First-principles data

| compound | case | method | remark | relative free energy of the product complex (PC) at 25 °C, with the sum of the isolated reactants set to zero [kJ/mol] |
|---|---|---|---|---|
| aqueous Ge-O scission with F⁻ as the etching species (Ge(OH)3-OGeH3 cluster for GeO2) | 3 additional explicit water molecules, 1 M etchant, associative mechanism | r²SCAN-D4/SMD//B3LYP-D4 | this method missed its lab check | 15.2 |